Computed values

| formula | case | functional | remark | result |
|---|---|---|---|---|
| amorphous Ga$_2$O$_3$ | Ga atom (bonded to 5 O; 3.84 Å from the defect) at interstitial H (charge -1; as H on metal; nearest metals Ga at 1.6 Å, Ga at 2.5 Å, Ga at 3.0 Å, Ga at 3.2 Å and Ga at 3.3 Å) | LAK on r2SCAN geometries | such values missed their lab check; a learned potential made the glass; usually not the lowest form at this charge; includes a lasting rearrangement of the glass | C_Q(⁷¹Ga) -9.4 MHz |
| V_Ge near the SiO$_2$/Si$_{0.75}$Ge$_{0.25}$(001) interface with Si$_{0.75}$Ge$_{0.25}$ coherently strained to Si | d$_{int}$ = 6.1 Å in Si$_{0.75}$Ge$_{0.25}$ (interface #2), 1NN shell: 1 Ge, 3 Si | DFT-HSE06 | one site in one model | total spin moment in charge state -2 0.00 μ_B; nearest Si–Si spacing across the vacancy for q = -2 2.65 angstrom |